HSE06 hybrid DFT gives BaZrF$_{6}$ (Cmme) (ε$_{biax}$ = +1.5% in the (001) plane) a calculated band gap of 8.75 eV.

r²SCAN+D3(BJ)+SOC predicts that famatinite (Cu$_{3}$SbS$_{4}$) (uniaxial strain ∥ [100]: +1%) has a calculated band gap of 0.00 eV. Experiment gives unstrained Cu3SbS4 (famatinite, I-42m) a band gap of 0.74 eV (298 K).

DFT (PBEsol) gives Fr$_{2}$AgAsCl$_{6}$ (Fm-3m) (ε$_{biax}$ = -1.2% in the (001) plane) a calculated band gap of 0.97 eV.

HSE06 hybrid DFT gives Ta$_{2}$PtCu$_{3}$ (R-3m) a calculated band gap of 0.00 eV.